DFT results

When In2PBi (space group R3m) (on the lattice of In2PSb) is calculated with PBEsol, the frequency of the lowest Γ-point optical mode (negative values denote imaginary frequencies) is 12.18 1/cm.
We ran MS0 on Be2Zn2STe3 (space group P-4m2) and found that its mean atomic volume is 23.0 A^3/atom.
We ran PET-OMat-S (machine-learned potential) on Pd8Te (space group I4/mmm) (-2% uniaxial strain along [001]) (remark: without LO-TO splitting) and found that its top zone-centre optical mode is 178 1/cm.
When RbGeP (space group R3m) is calculated with LDA, the mean atomic volume is 25.8 A^3/atom.